Computed values

At the r2SCAN+rVV10 level, trigonal Si₃N₄(101̄0) on top of orthorhombic Sr₂Ta₂O₇(010) shows a work of separation of 1.89 J/m^2, a smallest cross-interface atomic separation of 1.64 angstrom and an interfacial dipole of 1.01 eV. At the r2SCAN+rVV10 level, R-3m Th3N4(0001) on Fd-3m Ge(111) shows a work of separation of 1.44 J/m^2, a smallest cross-interface atomic separation of 1.88 angstrom and an interfacial dipole of -1.46 eV.